At the rVV10 level, Cd3Sb2S4Te2 (R-3m) shows a lowest zone-center optical phonon frequency (negative if imaginary) of 23.81 cm-1.
According to PET-OMat-S (machine-learned potential), HgZnSn2Sb4 (I-4) (+4.5% shear strain between [110] and [001]) has a lowest zone-center optical phonon frequency (negative if imaginary) of 29.55 cm-1.
At the PBEsol level, WLuCa2O6 (C2/m) (remark: without LO-TO splitting) shows a top zone-centre optical mode of 782 cm-1.
At the HSE06 level, RhGe2 (I4/mcm) shows a density of states within about 0.2 eV of the Fermi energy of 0.332 states/eV per atom, a GH of 56.07 GPa, an isotropic Young's modulus in the Voigt–Reuss–Hill (VRH) scheme of 150.7 GPa, an elastic modulus C11 of 282.3 GPa, an elastic modulus C12 of 108.4 GPa and an elastic modulus C13 of 98.32 GPa.
According to HSE06, TlGaPBi (Cc) has an atomic volume of 29.1 Å³ per atom.
At the r²SCAN level, ordered MgSnP1.5Sb0.5 (C2) shows a CBM effective mass of 0.15 m_0.
At the HSE06+D3(BJ) level, PdNO2F6 (Cmmm) (under 1.5 GPa) (remark: without LO-TO splitting) shows a top zone-centre optical mode of 2519 cm-1.
At the HISS level, ordered RuRh2In2.5Ga0.5 (I4mm) shows a density of states within about 0.4 eV of the Fermi energy of 0.193 states/eV per atom and an excess enthalpy over a mechanical mixture of P4/mmm RuRh2Ga3 and P4/mmm RuRh2In3 of 23.25 meV/atom.
At the PET-MAD-S 1.6 (machine-learned potential) level, Al2InLi3Te6 (I-4) shows an incompressibility of 27 GPa.
At the r2SCAN+rVV10+SOC level, Pb2PdLaSi (I4mm) (at the lattice parameters of LaPdGe2Si) shows a density of states within about 0.2 eV of the Fermi energy of 0.245 states/eV per atom.
At the rVV10 level, SnIn2F4 (I4/mmm) (at the lattice parameters of In2PbF4) shows a theoretical lowest direct bandgap of 2.234 eV.
According to LAK, FeLaBa2O6 (Fm-3m) (at the lattice parameters of Ba2ScFeO6) has a net spin moment of 0.30 μ_B/atom.